formula & symmetry & system & theory & remark & result \\
\hline
SiO$_2$(101) (α-cristobalite, OSiMe3: 2.4 nm⁻², OH: 2.4 nm⁻²) & - & surface O atom (bonded to Si, and to Hf of the adsorbate; 3.3 Å below the adsorbate-free surface's top heavy atom) beside the adsorbed product of the step O-H* + HfCl4 → O-HfCl3* + HCl, θ = 0.61 nm⁻² & r2SCAN ΔSCF on r2SCAN+rVV10 geometries & its lab check passed, but had no case like this; one of several forms of this termination; the product may have lower forms & core-level O 1s binding energy (from the vacuum level of the adsorbate-free surface, calibrated to one measured line) 536.84 eV; core-level O 1s binding-energy shift (relative to the substrate's own line) -0.43 eV; initial-state part of the O 1s shift (relative to the substrate's own line) 0.32 eV; final-state (screening) part of the O 1s shift (relative to the substrate's own line) -0.75 eV \\
clean Al(111) surface after uptake of 14.5 N atoms/nm² & - & surface area of 0.83 nm² per cell & r2SCAN+rVV10 & a rebuilt layer, which a real surface needn't reach; from a provisional projection & mean ICOHP of the intact back bonds to Al before the modification (lifted surface Al bonded to 3 N of the added atoms) -2.22 eV; mean ICOHP of the intact back bonds to Al after the modification (lifted surface Al bonded to 3 N of the added atoms) -0.50 eV \\
AlN(0001), with NH2 on three in four of the top Al atoms and NH3 on the rest & - & reaction N-H* + MoOF4 → N-MoOF3* + HF, 1.00 nm² cell, gas at 10 Pa & transition-state theory on HSE06-D3(BJ)//r2SCAN+rVV10 & r2SCAN+rVV10 missed its lab check on sticking probabilities; an unconfirmed saddle; other bonds change too; the polar slab has an unscreened field; the saddle may be that of another motion; with estimated vibrations & log10 of the reverse rate constant in s⁻¹ (250 °C) 2.2; log10 of the reaction probability per collision (250 °C) -0.4 \\
cubic aluminum phosphide & - & fluorine-on-phosphorus substitution, uncharged defect, fluorine relaxed away from the ideal site, effectively an interstitial with an adjacent vacancy & HSE06 (partly with r2SCAN force constants) + T-matrix and Boltzmann transport & the same calculation in r2SCAN missed its lab check & lattice thermal conductivity at 300 K (1e17 defects/cm³) 105 W/(m K); lattice thermal conductivity at 300 K (1e18 defects/cm³) 103 W/(m K); lattice thermal conductivity at 300 K (1e19 defects/cm³) 85.8 W/(m K); lattice thermal conductivity at 300 K (1e20 defects/cm³) 43.0 W/(m K); lattice thermal conductivity at 300 K (1e21 defects/cm³) 15.6 W/(m K) \\
indium nitride & - & N vacancy, BTE-RTA, T = 300 K, q = +3, n$_{def}$ = 1e20 cm⁻³, carrier-phonon scattering not included & HSE06 (partly with r2SCAN force constants) + T-matrix and Boltzmann transport & the same calculation in r2SCAN missed its lab check on dopants that give free carriers; the defect's scattering is probably a little low; a lower structure may have been missed; this charge state may not be the stable one & phonon frequency (below which 50% of the heat is carried) 1.4 THz; phonon mean free path (below which 50% of the heat is carried) 310 nm \\
CCCCC adsorbed on Si-terminated NiSi2(111) & - & - & rev-vdW-DF2 & - & shortest bond from adsorbate C to surface Si 1.80 Å; shortest bond from adsorbate C to surface Ni 2.24 Å; longest C-C bond length within the adsorbate 1.37 Å \\
sinoite (disilicon dinitride oxide) & - & beryllium-on-silicon substitution & DD-RSH-CAM & - & emission width at 300 K (electron capture at charge -1) 0.86 eV \\
otherwise H-terminated Si(001)-(2×1) & - & reaction Ge2H6(g) → GeH3* + GeH3* (dissociative adsorption; GeH3 goes to the Si atom and GeH3 to the C atom) at the two atoms of one dimer (bare Si and bare C), A = 2.36 nm² per surface cell & rev-vdW-DF2//r2SCAN+rVV10 & r2SCAN+rVV10 missed its lab check on barriers; other bonds change too; the product isn't quite the equation's & reverse barrier 1.08 eV \\
fluorinated wurtzite ZnO (10$\bar{1}$0) surface with an F coverage of 11.9 nm⁻² & - & reaction Zn* + 2 F* + CF3COOH(g) → Zn vacancy + ZnF(CF3COO)(g) + HF(g) at a top Zn atom (originally bonded to 4 F and 1 O), surface area of 1.34 nm² per cell & rev-vdW-DF2//r2SCAN+rVV10 & r2SCAN+rVV10 missed its lab check on which materials etch; the surface is metastable, as it has a lower form & overall reaction energy per atom removed 2.17 eV \\
amorphous In-Zn oxide (In:Zn = 1:3) & - & O atom (neighbours Zn at 1.94 Å (which has 3 O), Zn at 1.95 Å (4 O), In at 2.10 Å (6 O), Zn at 2.16 Å (4 O); 2.48 Å from the defect) at interstitial H (charge -1; as H on metal; nearest metals Zn at 1.7 Å, Zn at 1.8 Å, Zn at 2.5 Å, Zn at 2.6 Å and Zn at 3.0 Å) & r2SCAN & such values missed their lab check; a learned potential made the glass; usually not the lowest form at this charge; includes a lasting rearrangement of the glass & quadrupole coupling C_Q of ¹⁷O 2.79 MHz; field-gradient asymmetry η 0.22 \\
MoSi2 & I4/mmm & Ti on Mo's site at the stacking fault on (110), with a shift of 1/4[1-11] & r2SCAN & not checked against measurements & segregation energy (on the site nearest the fault plane, negative if bound) -0.307 eV \\
a-TiO$_2$ slab with 4.1 surface OH per nm² & - & MoOCl4 adsorbed, A = 1.46 nm² per cell & r2SCAN+rVV10 & one patch of a glass that a learned potential made & shortest distance from the molecule's Mo to the surface's O 2.28 Å; shortest distance from the molecule's Cl to the surface's Ti 2.75 Å; elongation of the molecule's most stretched Mo-Cl bond on adsorption 5 %; net Bader charge of the adsorbed molecule -0.02 e \\
SiMe3F adsorbed on hydroxylated α-Al2O3(0001), with 15.3 bridging OH per nm² & - & intact molecule, surface coverage 0.73 nm^-2 & ωB97M-V//r2SCAN+rVV10 & not checked against measurements & adsorption energy (negative if bound) -0.53 eV \\
titanium disilicide & Fddd & freestanding 0.64-nm-thick (001)-oriented thin film, a < b < c, 3 atomic layers thick, ordered H adlayer on the top surface at 5.1 atoms/nm² & RPBE on rescaled r2SCAN geometries & not checked against measurements & adsorption energy per H atom (against ½ H2, negative if bound, without zero-point energy) -0.06 eV \\
gas-phase reaction [NbCl5]2 → 2 NbCl5 & - & - & a collision-limit estimate on ωB97M-V//PBE0-D3(BJ) & not checked against measurements; at the collision or kT/h limit & log10 of an upper bound on the high-pressure rate constant in s⁻¹ (300 °C) 13.1 \\
H at an interstitial site in amorphous Ga-Zn oxide (Ga:Zn = 1:2 at. ratio) & - & model 7 (156 atoms/cell) & HISS & a learned potential made the glass; not checked against measurements & transition level below conduction band (+1/-1, between each charge's most stable site, counting only the hydride at -1) -0.21 eV; transition level below conduction band (+1/-1, between each charge's most stable site) -0.21 eV \\
a Si dangling bond (backed by three Si) with added SH near the interface of HfO2 on Si(001) & - & 0.6 Å into the Si from interface 1, the upper (001) face of Si against HfO2 & HSE06 & one site in one model; the site was built around H, so may be tight; a lower structure may be missing; not checked against measurements & binding energy (positive if bound) relative to a free SH radical (charge 0 before and after) 2.13 eV; binding energy (positive if bound) relative to a free SH radical (Fermi level at mid-gap of Si) 2.13 eV; binding energy (positive if bound) relative to a free SH radical (Fermi level at the CBM of Si) 1.86 eV \\
one Na atom on free-standing intact monolayer h-BN under 2% biaxial tension & - & - & rev-vdW-DF2 on r2SCAN+rVV10 geometries & not checked against measurements & barrier to pass through the sheet from where it lands 9.23 eV \\
the gas-phase dissociative ionization e⁻ + SiH3(NC4H8) → SiH3⁺ + NC4H8 + 2 e⁻ & - & ligand: pyrrolidino & B2GP-PLYP-D3(BJ)//ωB97X-D3(BJ) & not checked against measurements & thermochemical threshold energy at 0 K 11.79 eV \\
amorphous Si$_3$N$_4$ with surface densities of 4.3 NH$_2$ and 4.3 NH per nm² & - & (cyclopentadienyl)tris(dimethylamido)hafnium adsorbed on a full inhibitor layer of trichloro(propyl)silane (bound by Si(nPr)Cl3 + H* → SiC3H7Cl2* + HCl; 2.6 per nm²), A = 1.16 nm² per cell & transition-state theory on rev-vdW-DF2//r2SCAN+rVV10 & not checked against measurements; one patch of a glass that a learned potential made; the slab has a lower form; with estimated vibrations & log10 of the rate constant of molecular desorption in s⁻¹ (150 °C) 12.2 \\
InCl$_3$ adsorption complex on clean Co(0001) & - & intact molecule, surface coverage 1.19 nm^-2 & r2SCAN+rVV10 & at best metastable, as a reacted form is lower in r2SCAN+rVV10 & shortest bond from adsorbate In to surface Co 2.67 Å; shortest bond from adsorbate Cl to surface Co 2.50 Å; largest change in In-Cl bond length on adsorption 0.216 Å \\
copper & Fm$\bar{3}$m & interstitial nitrogen atom paired with a substitutional phosphorus atom on the copper site, separated by 4.02 Å, 1 host atom adjacent to both, 6 Cu around N, 108-site supercell & r2SCAN & - & change in the relaxation volume on pairing -0.3 Å³; largest displacement of a host atom 0.16 Å; Bader charge of N -1.21 e; shortest N-Cu distance 1.91 Å; Bader charge of P -0.57 e; shortest P-Cu distance 2.42 Å \\
reaction CH$_3$N(C)CH$_2$CHCH$_2$* + O* → CH$_3$N(C)CH$_2$CCH$_2$* + OH* on the Ni(111) surface & - & - & harmonic transition-state theory on rev-vdW-DF2 & this method missed its lab check on barriers & log10 of the forward rate constant in s⁻¹ (200 °C, per site at unit coverages) 0.4; log10 of the forward rate constant in s⁻¹ (300 °C, per site at unit coverages) 2.7; log10 of the forward rate constant in s⁻¹ (400 °C, per site at unit coverages) 4.3; log10 of the backward rate constant in s⁻¹ (300 °C, per site at unit coverages) 4.6 \\
gas-phase ion-pair formation e⁻ + BMe2(OCH2CF3) → BMe2⁺ + OCH2CF3⁻ + e⁻ & - & - & r2SCAN-D4//ωB97X-D3(BJ) & not checked against measurements & thermochemical threshold energy at 0 K 9.30 eV \\
polar orthorhombic HfO$_2$ (space group Pca2_1) with 6.25% of the cations replaced by Sc and 3.12% by W & - & fully relaxed, single Hf$_{29}$Sc$_2$WO$_{64}$ SQS & r2SCAN+rVV10 & not checked against measurements & mean optical permittivity 4.81 \\
HfO$_2$ (polar orthorhombic Pca2₁) doped with In on 12.5% of the cation sublattice and charge-balanced by vacancies on 3.12% of O sites & - & stress-free boundary conditions, one quasirandom Hf$_{28}$In$_4$O$_{62}$ simulation cell, whole-cell polarization switching that swaps polar and spacer layers & HSE06 on r2SCAN+rVV10 geometries & - & calculated band gap (at the transition state) 5.28 eV \\
H-saturated Ge(100)-(2×1) dimer surface, one H per dimer atom & - & reaction Ge-H* + HfCl4 → Ge-HfCl3* + HCl (ligand exchange on a hydrogen-ended surface), A = 1.28 nm² per surface cell & ωB97M-V//r2SCAN+rVV10 & not checked against measurements & adsorption energy before reaction (negative if bound) -0.67 eV; reaction energy (from the separated reactants to the separated products) 1.12 eV; reaction energy (from the separated reactants to the adsorbed products, before desorption) 0.72 eV; desorption energy of the gaseous product 0.40 eV \\
oxygen vacancy (V_O) in amorphous indium gallium zinc oxide with In:Ga:Zn = 3:1:2 & - & N = 168 atoms, sample 1, E$_F$ − E$_{CBM}$ = 0, with respect to ½O$_2$ & HSE06 & a learned potential made the glass; not checked against measurements & formation energy at the most stable site (charge 0) 2.45 eV \\
5-atom Mn cluster on the TiN(111) surface terminated with a monolayer of NH substituting for the next N layer & - & - & r2SCAN+rVV10 & an idealized termination; this method missed its lab check; reactions weren't searched for, so a lower one may exist & energy of a form that breaks surface bonds, relative to the lowest intact form -1.94 eV \\
non-crystalline RuO$_2$ skin on Ru(0001) carrying 3.8 OH groups per nm² (native oxide of ruthenium, modelled) & - & full inhibitor layer of bis(dimethylamino)dimethylsilane (bound by SiMe2(NMe2)2 + H* → SiC4H12N* + C2H7N), 1.57 nm² supercell, coverage of 1.9 molecules/nm² & r2SCAN+rVV10 & this method missed its lab check on layers' densities and losses; its electronic state is in doubt; one patch of a glass that a learned potential made & mean reaction energy per molecule -1.26 eV; reaction energy of putting back the most weakly held molecule -1.14 eV \\
aqueous cleavage of the Sn-O bond of Sn(OH)3-OSn(OH)2CH3 (a cluster model of a tin-oxo resist) by HF2⁻ & - & 3 extra explicit H2O, [etchant] = 1 M, incoming ligand coordinates to the metal first & r2SCAN-D4/SMD//B3LYP-D4 & this method missed its lab check; includes the metal's uptake of water; the metal may hold too few waters; forms with a further bridge, which can be much lower, were left out & Gibbs energy of the reactant complex relative to the separated reactants (25 °C) -32.5 kJ/mol; Gibbs energy of the first transition state relative to the separated reactants (Sn-F forms and H transfer, 25 °C) -18.9 kJ/mol; Gibbs energy of the intermediate relative to the separated reactants (with the bond whole and a new group other than water on the metal, 25 °C) -78.0 kJ/mol; Gibbs energy of the second transition state relative to the separated reactants (Sn-O breaks, 25 °C) -38.4 kJ/mol; Gibbs energy of the product complex relative to the separated reactants (25 °C) -92.4 kJ/mol \\
bare Mo(110) & - & reaction C4H7O* + H2 → butanal + H* at a full inhibitor layer of butanal (bound by butanal → C4H7O* + ½ H2; 5.9 per nm²), 1.54 nm² cell & r2SCAN+rVV10 & this method missed its lab check on layers' densities and losses; a lower path may exist; the reference surface relaxed to a lower form; the saddle may be that of another motion & transition-state energy (relative to the separated reactants) 0.79 eV; largest barrier from a minimum on the path itself 0.79 eV \\